GeS, neutral sulfur-on-germanium antisite (S_Ge) in a sheet, supercell of 32 atoms by PBE (remark: doubtful) => conduction band minimum below the vacuum level 3.50 eV
HfTiO4 (C2/m), (100) surface, 5.0 Å film by WC => conduction band minimum below the vacuum level 3.38 eV
hexagonal ZnSe, (11-20) facet, slab thickness = 8.1 Å by HSE06@PBE => conduction band minimum below the vacuum level 3.56 eV [observed: ZnSe (F-43m): electron affinity 3.9 eV]
monoclinic HfO2 (P21/c, no. 14), (001) facet, slab thickness = 7.9 Å by HSE06@PBE => conduction band minimum below the vacuum level 2.33 eV [observed: HfO2 (phase not stated): electron affinity 2.5 eV]
CsTlClI (P4mm, no. 99), (110) facet, slab thickness = 3.4 Å by HSE06@PBE => conduction band minimum below the vacuum level 1.81 eV
ZnTe (F-43m), (110) surface, 19.3 Å film by PBEsol => conduction band minimum below the vacuum level 3.60 eV [observed: ZnTe (F-43m): electron affinity 3.5 eV (approximate value)]
MgZn3O4 (Cm, no. 8), (010) facet, slab thickness = 4.9 Å by RPBE => conduction band minimum below the vacuum level 3.10 eV
In2PAs (I-42d), (110) surface, 4.2 Å film by HSE06@PBE => conduction band minimum below the vacuum level 3.34 eV